Computed values

| formula | symmetry | system | theory | magnetic moment [μB per atom] |
|---|---|---|---|---|
| KMgNiO6I | P312, No. 149 | - | DFT (PBEsol) | 0.2 |
| CoNiIn2 | P4/mmm, No. 123 | - | r2SCAN meta-GGA | 0.3 |
| PtCo7Si4 | Pmm2, No. 25 | - | DFT (PBEsol) | 0.1 |
| Cu2CoSiS4 | I-42m | +0.8% biaxial strain in the (001) plane | r2SCAN meta-GGA | 0.0 |